First-principles data

Calculations on the HfAuCuIn (1 1 0) surface (space group F-43m, no. 216) (4.6 Å film) with r²SCAN yield a work function of 4.19 eV.

Calculations on the ScNiSn (1 1 0) surface (space group F-43m, no. 216) (10.8 Å film) with r²SCAN yield a work function of 3.90 eV.

With r²SCAN, we obtain for Sb4SiSe2S6 (space group R3m, no. 160) a hole mass (harmonic mean over directions) of 0.664 m_e, a median energy of the optical transitions of 3.759 eV and an energy of mixing from Sb4SiSe8 and Sb4SiS8 in the F-43m structure of 2.404 meV/atom.

Calculations on the point defect Sc_Ti (next to 12 Nb and 2 Ti) in Ti3Nb13 (space group Amm2, no. 38) (1 in 6) with r2SCAN+SOC yield a density of states within about 0.4 eV of the Fermi level of 1.401 states/eV per atom.

Calculations on Na2CdSiSe2S2 (space group C2, no. 5) with PBEsol yield an energy of mixing from Na2CdSiSe4 and Na2CdSiS4 in the I-42m structure of 2.642 meV/atom and a hole mass (harmonic mean over directions) of 0.775 m_e.

With PBEsol, we obtain for the Ru2BiO6 (11-20) surface (space group P-31m, no. 162) (10.4 Å film) a work function of 5.27 eV.

With r2SCAN+D3(BJ)-ATM, we obtain for the BaSrGe2 (0 1 0) surface (space group Pmc21, no. 26) (6.3 Å film) (remark: doubtful: the gap is so narrow that the bands may be crossed or inverted) a computed smallest direct gap of 0.086 eV.

Calculations on the Zr5NbC6 (0 1 0) surface (space group C2/m, no. 12) (9.8 Å film) with r²SCAN yield a mean distance to the nearest neighbour of 2.191 Å, a distance between the film's outermost nuclei of 7.992 Å and a shortest distance between two atoms of 2.092 Å.